Simulation summary

DFT-HSE06 gives substitutional Ag on the Zn site (Ag_Zn) in rhombohedral ZnInGaO₄ (R3m) (ordered cell, defect charge +1) (remark: its small supercell probably lowers the symmetry) a nearest-neighbor Ag–O distance of 1.98 Å, a spring constant for stretching between silver and the closest oxygen atom of 11.0 eV/Å², a d(Ag–O) for the 2nd closest O atom of 2.02 Å, a bond-stretching force constant between silver and its 2nd closest oxygen atom of 8.5 eV/Å², an interatomic distance r(Ag–O) to the 3rd through 4th closest O atoms of 2.14 Å and an Ag–O stretching force constant for the 3rd to 4th nearest O atoms of 4.0 eV/Å².
rev-vdW-DF2 predicts that cyclo-CH₂CH₂CH₂CH₂CH₂ adsorbed on the Co/Si-terminated CoSi₂(110) surface has a length of the longest C-C bond within the adsorbed species of 1.55 Å.
DFT-r2SCAN predicts that Re-for-W substitution in amorphous W₄N (site average) (remark: a learned potential made the glass) has a Bader charge of Re of -0.46 e, an atoms-in-molecules (AIM) volume of Re of 17.6 Å^3, an atomic magnetic moment of Re of 0 Bohr magnetons and a dNN of Re of 2.35 Å.
rev-vdW-DF2 gives Rh in place of one Pd atom in the top plane of the Pd(111) surface a perpendicular height of rhodium measured from the outermost atoms of the clean surface of -0.13 Å, a Δr(Rh) relative to the lattice site of 0.13 Å, a distance between Rh and the closest Pd atom of 2.67 Å, a Bader charge on Rh of 0.07 e and a largest shift in a host atom's position of 0.03 Å.
DFT-r2SCAN gives Mg on Si's site next to a vacancy of C in 4H-SiC (P63mc) (4H polytype, charge -2, on the C site with 4 Si at 1.88 to 1.90 Å and the Si site with 4 C at 1.88 to 1.89 Å) (remark: such values missed their lab check) an initial-state ΔEB(C 1s) w.r.t. perfect crystal (avg. of 2 atoms at r = 2.6 Å from defect center, lower-valued of 2 site types at this r) of -1.89 eV, an initial-state chemical shift of the carbon 1s binding energy, referenced to the perfect lattice, for the atom with the higher value of 2 distinct kinds lying 2.6 Å from the centre of the defect of -1.67 eV, an initial-state C 1s core-level shift ΔEB with respect to the perfect crystal for the atom at 3.0 Å from the defect centre of -0.90 eV, an initial-state C 1s BE shift vs. the perfect crystal (avg. of 2 atoms, 3.1 Å from defect center) of -0.25 eV and an initial-state C 1s BE shift vs. the perfect crystal (avg. of 2 atoms, 3.8 Å from defect center) of -0.45 eV.
DD-PBE0 on HSE06 geometries predicts that substitutional Li on the Al site next to substitutional B on the Al site (Li_Al–B_Al) in wurtzite AlN (charge 0, spin 1, about C1 symmetry, nucleus: Al with 4 N at 1.87 to 1.96 Å, 1.96 Å from the atom with the most spin) has a quadrupole coupling constant CQ(²⁷Al) of 6.27 MHz and a spin density integrated over the atom's Voronoi cell of -0.001 electrons.
r2SCAN on r2SCAN+rVV10 geometries predicts that a free-standing (100) film of 6 cation layers cut from antipolar orthorhombic (Pbca) HfO2 (indexed on a 10.0 × 5.2 × 5.0 Å cell, with 1 H2O taken up on each face per 26 Å² cell) (remark: the same calculation in r2SCAN+rVV10 missed its lab check; the bare film is only metastable) has a mean H₂O uptake energy per molecule, relative to the adsorbate-free film (negative if downhill) of -1.989 eV.
DFT (LDA) predicts that polar orthorhombic (Pca21) Hf0.5Zr0.5O2 with uncompensated vacancies on 1.56% of the O sites ((111) film at -2% biaxial strain, one quasi-random Hf16Zr16O63 cell, uniform polarization reversal through the tetragonal structure) (remark: not checked against measurements) has a polarisation switching barrier of 51.6 meV per formula unit, an end-point energy difference of the switching path (final minus initial) at fixed dopant arrangement of 2.2 meV per formula unit and a half of the polarisation reversal 2P_s along the c-axis of 61.7 μC/cm2.
harmonic transition-state theory on optB88-vdW//rev-vdW-DF2 gives the reaction Cu(P(CH3)3)(Cp)* → Cu(Cp)* + P(CH3)3* on Al-terminated θ-CuAl2(001) precovered with 6.6 CH3 per nm² (1.83 nm² of surface per periodic cell) (remark: the same calculation in rev-vdW-DF2 missed its lab check on clean surfaces' barriers; the surface itself rearranges; the layer rearranges into a higher form than its reference, and a lower one may exist; may be too fast, as any rise to the separated fragments isn't counted) a log₁₀ of the forward rate constant kf (s⁻¹) at 200 °C of 3.2, a log₁₀ of the forward rate constant kf (s⁻¹) at 300 °C of 4.6, a log₁₀ of the forward rate constant kf (s⁻¹) at 400 °C of 5.7 and a log10 γ (reaction probability per gas-phase collision with the surface, no blocking by the layer, 300 °C) of -5.4.
RPBE predicts that the (303̄1) symmetric tilt boundary about the [12̄10] axis in hexagonal close-packed Hf (remark: not checked against measurements) has a W_sep (work of separation) of 2.91 J/m².
binary-encounter-Bethe (BEB) theory on G0W0 levels//ωB97X-D3(BJ) gives gaseous SrCp2 (name: bis(cyclopentadienyl)strontium) (remark: this method missed its lab check) a maximum total electron ionization cross section σ_max of 28.5 Å².
dielectric-dependent range-separated hybrid r2SCAN gives Pt-for-P substitution in suspended monolayer black phosphorus a favoured charge state q for EF in the middle of the gap of 0.00 e, a maximum stable charge state of 1 e and a minimum stable defect charge q_min of -1 e.
r2SCAN+rVV10 gives a bilayer of GaSe-type GaInS2 (S-In-Ga-S from the bottom) on ZrS2 with its upper layer shifted 5/12 of the cell's long diagonal from AbC CaaC stacking (sites lettered from the bottom, anions in capitals, strained to a common lattice, AbC AbbA is at 1/3) (remark: not checked against measurements) an energy relative to AbC AbbA stacking of 9.23 meV per unit cell, an interlayer separation measured between the facing planes of atoms of 3.094 Å and an electrostatic potential of the top vacuum region relative to the bottom one of 440.1 mV.
PBEsol (partly with r2SCAN force constants) + T-matrix and Boltzmann transport gives substitutional B on the O site (B_O) in wurtzite BeO (P6₃mc) (-3 charge state, excluding phonon scattering by free carriers, isotropic average) (remark: the same calculation in r2SCAN missed its lab check on dopants that give free carriers; the defect's scattering is probably a little low) a kL (300 K, defect conc. 1e17 cm⁻³) of 370 W m⁻¹ K⁻¹, a κL at 300 K with 1 × 10¹⁸ defects/cm³ of 362 W m⁻¹ K⁻¹, a phonon contribution to the thermal conductivity at 300 K with 1 × 10¹⁹ defects per cm³ of 301 W m⁻¹ K⁻¹, a phonon thermal conductivity at 300 K and a defect density of 1 × 10²⁰ cm⁻³ of 145 W m⁻¹ K⁻¹ and a 300 K lattice thermal conductivity at a defect density of 1E21 cm-3 of 50.7 W m⁻¹ K⁻¹.
LAK on r2SCAN geometries gives a Ga atom (bonded to 4 O; 3.48 Å from the defect) at interstitial H (charge -1; as H on metal; nearest metals Zn at 1.6 Å, Ga at 1.7 Å, Ga at 3.5 Å, In at 3.5 Å and In at 3.6 Å) in amorphous oxide with a metal composition of In:Ga:Zn = 1:1:2 (remark: such values missed their lab check; a learned potential made the glass; usually not the lowest form at this charge) a ⁷¹Ga QCC (C_Q) of 19.9 MHz.
r2SCAN with semicore states gives an O atom (bonded to 3 In and 1 Zn at 2.08 to 2.30 Å) in amorphous oxide with a metal composition of In:Ga:Zn = 5:1:6 (pristine, quenched model 5) (remark: such values missed their lab check; a learned potential made the glass) a C_Q(¹⁷O) of 4.29 MHz.
DLPNO-CCSD(T)/CBS//B3LYP-D4 plus ωB97M-V/SMD solvation predicts that the reaction SiH₂(SiH₃)-SiH₃ + HF₂⁻ (Si-Si cleavage, aqueous, Si cluster model) (plus 2 explicit H2O, etchant conc. 1 M, proceeding associatively) (remark: this method missed its lab check; in ωB97M-V/SMD it lies below a neighboring minimum, so is no barrier from that side) has a ΔG(TS2, Si–Si cleavage) vs. separated reactants at 25 °C of 100.2 kJ/mol.
DFT-r2SCAN predicts that an additional H atom in a-TaC (most favorable site in a single supercell, 1.97, 2.02 and 2.03 Å from nearby Ta atoms, zero-point energy not included) (remark: not checked against measurements; a learned potential made the glass) has an energy of solution per solute atom at the most favorable site with respect to gas-phase H₂ of -0.37 eV.
r2SCAN with semicore states gives an O atom (bonded to 2 In and 1 Ga at 1.91 to 2.23 Å) in amorphous In-Ga oxide (In:Ga = 1:2) (defect-free, quenched sample 7) (remark: such values missed their lab check; a learned potential made the glass) a C_Q(¹⁷O) of -2.65 MHz.
transition-state theory on HSE06-D3(BJ)//r2SCAN+rVV10 gives the reaction O-H* + O-Nb(OEt)4* → (O)2Nb(OEt)3* + EtOH (later ligand exchange; following O-H* + Nb(OEt)5 → O-Nb(OEt)4* + EtOH; the grafted Nb is bonded to one O and one OH of the surface) on OH-covered a-SiO₂ with 4.1 OH sites per nm² (calculated in a cell of 1.45 square nanometers) (remark: r2SCAN+rVV10 missed its lab check on barriers; one patch of a glass that a learned potential made; the products lie above the transition state) a decadic logarithm of the unimolecular rate constant in s⁻¹ for barrier crossing at 100 °C of 8.9, a decadic logarithm of the unimolecular rate constant in s⁻¹ for barrier crossing at 200 °C of 9.6, a decadic logarithm of the unimolecular rate constant in s⁻¹ for barrier crossing at 300 °C of 10.1 and a decadic logarithm of the unimolecular rate constant in s⁻¹ for barrier crossing at 400 °C of 10.4.
rev-vdW-DF2 predicts that monolayer PtS2 on a polar monolayer of CuGaP2Se6 (√3×√3 on 1×1 cells, rotated by 30°, the polar layer strained to fit, the polar layer's dipole away from PtS2, which lies on its side without the Cu) (remark: not checked against measurements; the polarity is only the starting one, as the polar layer doesn't keep both; sensitive to the choice of valence shells) has an interlayer binding energy Eb of 21.18 meV Å⁻² and an interlayer separation measured between the facing planes of atoms of 2.950 Å.
LDA on r2SCAN+rVV10 geometries gives a free-standing (110) film of 6 cation layers cut from rutile (P42/mnm) TiO2 (2×1 cell, bare, doped with 2 La for Ti and 1 O vacancy per 38 Å² cell, dopants in the outermost cation layer) (remark: not checked against measurements) a solution energy (taking up hexagonal La2O3 and giving off rutile TiO2) of 0.189 eV per La and a doping-induced change in the vacuum level difference (dopant-side surface minus opposite surface) of -0.25 eV.
rev-vdW-DF2 gives the reaction Si2Cl6* → 2 SiCl3* on Si-terminated IrSi(011) (axes b < a < c) precovered with 7.6 Cl per nm² (1.57 nm² of surface per periodic cell) (remark: this method missed its lab check on clean surfaces' barriers; the layer rearranges into a higher form than its reference, and a lower one may exist; only an estimate, as no saddle converged; the clean surface's value is doubtful; it binds differently on the clean surface) a transition-state destabilization relative to the clean surface, both energies referenced to the gas (positive = less stable) of 2.69 eV.
r2SCAN + one-dimensional multiphonon theory with HSE06 coupling gives substitutional Os on the Mg site (Os_Mg) in cubic MgO (Fm3̄m) (total magnetization (μB): 1 for q = +1, 0 for q = 0) (remark: the carrier changes its orbital on the way; from an extrapolated curve; other routes probably dominate; such values missed their lab check badly, and real capture can be far faster) a hole trapping cross-section at 300 K, direct multiphonon mechanism, trap charge 0 before capture of 1.5e-24 cm².